Calculated properties

RuO2 (space group P42/mnm), Ar migration by the interstitial mechanism by r²SCAN (remark: not checked against measurements; run without spin, though r2SCAN would give the crystal moments; the small cell strains the interstitial, raising its energy; reaching this path from the most stable site may cost more) → activation energy for migration along [001] neglecting zero-point energy 0.70 eV, zero-point-corrected activation energy for migration in the [001] direction 0.69 eV
Mo2C (space group Pbcn), F migration by the interstitial mechanism by PBEsol on rescaled r²SCAN geometries (remark: not checked against measurements) → activation energy for migration along [001] neglecting zero-point energy 0.33 eV, migration energy Em along [001] including r2SCAN ZPE 0.33 eV
TaSi2 (tantalum disilicide) (space group P6222), interstitial C diffusion by r²SCAN+rVV10 on rescaled r²SCAN geometries (remark: not checked against measurements) → activation energy for migration along [001] neglecting zero-point energy 0.79 eV, migration energy Em along [001] including r2SCAN ZPE 0.75 eV
TiSi2 (titanium disilicide) (space group Cmcm), interstitial He diffusion by PBEsol on rescaled r²SCAN geometries (remark: not checked against measurements; reaching this path from the most stable site may cost more) → activation energy for migration along [001] neglecting zero-point energy 0.89 eV, migration energy Em along [001] including r2SCAN ZPE 0.83 eV